Calculated properties

m-HfO2, Ti_i, charge +1, spin 1/2, about Ci symmetry, nucleus: Hf with 7 O at 2.05 to 2.24 Å, 2.96 Å from the atom with the most spin, mean of 2 alike by HSE06 (remark: hardly checked against measurements for such a metal; the isotropic part lacks core polarization) -> hafnium-177 hyperfine interaction tensor eigenvalue closest to zero -4.94 MHz, ¹⁷⁷Hf HFC principal value A_ii (second largest in magnitude) -7.61 MHz, largest-magnitude principal value of the ¹⁷⁷Hf hyperfine tensor -9.65 MHz